According to DFT-LDA, GaAl4N5 (Imm2) has an energy of formation of -1.48 eV per atom. At the MACE-MPA-0 (machine-learned potential) level, Sr2CaZr3O9 (Pm) shows an energy of formation of -3.40 eV per atom. At the DFT (PBEsol) level, Y3Ga2Al2N7 (R3m) shows an energy of formation of -1.03 eV per atom. According to optPBE-vdW, BaLi4Se3 (Cmcm) (remark: doubtful: it includes the strain energy of another functional's geometry) has an energy of formation of -1.52 eV per atom. According to DFT-LDA, C16H16N2Se4 (P-1) (remark: doubtful: it includes the strain energy of another functional's geometry) has an energy of formation of 0.07 eV per atom. At the r2SCAN meta-GGA level, Cr7Pb (I4/mmm) (remark: doubtful: it relaxed to a cell whose proportions differ from the given one's by over 8%) shows an energy of formation of 0.34 eV per atom. According to PET-MAD-S 1.6+D3(BJ) (machine-learned potential), MgSc2Te4 (R-3m) has an energy of formation of -1.29 eV per atom. According to r2SCAN+D3(BJ), CCl2F2 (Fdd2) has an energy of formation of -1.12 eV per atom. According to SevenNet-0 (machine-learned potential), Cs2ScAlC4O12 (P-1) has an energy of formation of -2.06 eV per atom. At the PET-OMAD-S (machine-learned potential) level, Cd2SbCl (R3m) shows an energy of formation of -0.26 eV per atom. According to DFT (PBEsol), ordered In0.5Al0.5Bi (Amm2) has an energy of formation of 0.09 eV per atom. According to PET-OMat-S (machine-learned potential), Hf2NbGa (Cmcm) has an energy of formation of -0.25 eV per atom. According to LAK, Mg6SnAl (P4/mmm) has an energy of formation of -0.01 eV per atom. At the DFT-LDA level, In2GaPAs2 (Pm) (remark: doubtful: it includes the strain energy of another functional's geometry) shows an energy of formation of -0.22 eV per atom. At the SevenNet-0 (machine-learned potential) level, AgHF2 (P63/mmc) shows an energy of formation of -1.30 eV per atom. At the DFT (PBEsol) level, CoAg2CuIn2 (P3m1) shows an energy of formation of 0.13 eV per atom.